HfCu4Zn4 (space group I4/mmm), (110) surface, 11.9 Å film by HSE12 → work function φ 4.36 eV
NbCu₂ (space group I4/mmm), (110) surface, film 9.6 angstroms in thickness by BEEF-vdW → work function φ 4.38 eV
Ba₂Rh (space group P4₂/mnm), (100) surface, film 10.7 angstroms in thickness by r2SCAN → work function φ 2.13 eV
AgCuAu₂Sn₂ (space group Cmme), (110) surface, film 8.0 angstroms in thickness by HISS → work function φ 4.58 eV
Nb₂WCN₂ (space group P6̄m2), (112̄0) surface, film 8.8 angstroms in thickness by r2SCAN → work function φ 4.29 eV
Sc5Co4Cu (space group P4/mmm), (101) surface, 12.0 Å film by HSE06 → work function φ 3.19 eV
PdHg (space group P2₁3), (001) surface, film 5.2 angstroms in thickness by v2-sregTM → work function φ 4.47 eV
TaCu2Al (space group P4/mmm), (110) surface, 8.1 Å film by optB88-vdW → work function φ 4.31 eV